| compound | symmetry | case | theory | result |
|---|---|---|---|---|
| Pb4Sn3S5Se2 | Cm | germanium replacing tin (site 1 of 3), 1-in-9 replacement | PET-OMat-S (machine-learned potential) | substitution energy 0.53 eV |
| Ru6Al5P | Immm | - | HSE12s | calculated band gap 0.00 eV |
| Nb2PtSi2 | P4/mbm | - | r²SCAN | a-axis lattice constant 6.357 angstrom; cell length c 3.741 angstrom |
| W2IrRh | - | (110)-cut slab, ca. 8 Å thick, outermost rhodium exchanged for nickel | r²SCAN | D(E) averaged from about 0.2 eV below to about 0.2 eV above E_F 0.750 states/eV per atom |
| Mg2AgInS4 | Cm | - | r²SCAN | mean Mg–neighbor distance (4 nearest neighbors) 2.457 angstrom |
| B20 NiSi | - | lithium replacing nickel, 1-in-16 replacement | r²SCAN | D(E) averaged from about 0.4 eV below to about 0.4 eV above E_F 0.351 states/eV per atom |
| B3N2As | R32 | O substituting for N (site 2 of 2), 25% O | rVV10 | D(E) averaged from about 0.4 eV below to about 0.4 eV above E_F 0.173 states/eV per atom |
| tetragonal HfO2 | - | iron replacing hafnium, with 25% iron | LDA (VWN) | total magnetic moment per cell 4 μ_B; maximum site-projected spin moment 2.978 μ_B |